First-principles data

DFT (PBEsol) run on copper [#227] (remark: doubtful: it includes the strain energy of another functional's geometry) finished: total energy relative to the hexagonal close-packed (A3) phase = 174.0 meV/atom
DFT-LDA run on bcc elemental iron, starting from a body-centered cubic lattice (remark: doubtful: it includes the strain energy of another functional's geometry) finished: total energy relative to the hexagonal close-packed (A3) phase = 128.2 meV/atom
EAM (force field) run on Ag [Im-3m] finished: total energy relative to the hexagonal close-packed (A3) phase = 31.96 meV/atom
AM05 run on beryllium [#225] (remark: doubtful: it includes the strain energy of another functional's geometry) finished: total energy relative to the hexagonal close-packed (A3) phase = 79.16 meV/atom
PW91 run on La [Im-3m] (remark: doubtful: it includes the strain energy of another functional's geometry) finished: total energy relative to the hexagonal close-packed (A3) phase = 101.9 meV/atom
WC run on scandium [#191] (remark: doubtful: it includes the strain energy of another functional's geometry) finished: total energy relative to the hexagonal close-packed (A3) phase = 57.41 meV/atom
GFN1-xTB (tight binding) run on Ti [P6/mmm] finished: total energy relative to the hexagonal close-packed (A3) phase = 153.8 meV/atom
DFT (PBE) run on Pd [Fm-3m] (remark: doubtful) finished: total energy relative to the hexagonal close-packed (A3) phase = -37.04 meV/atom
WC run on elemental thallium [#225] (remark: doubtful: it includes the strain energy of another functional's geometry) finished: total energy relative to the hexagonal close-packed (A3) phase = 19.00 meV/atom
AM05 run on elemental ruthenium [#225] (remark: doubtful) finished: total energy relative to the hexagonal close-packed (A3) phase = 129.6 meV/atom
MACE-MPA-0 (machine-learned potential) run on elemental magnesium [#166] finished: total energy relative to the hexagonal close-packed (A3) phase = 3.14 meV/atom
LDA+SOC run on Hf [Ibam] (remark: doubtful: it includes the strain energy of another functional's geometry) finished: total energy relative to the hexagonal close-packed (A3) phase = 31.95 meV/atom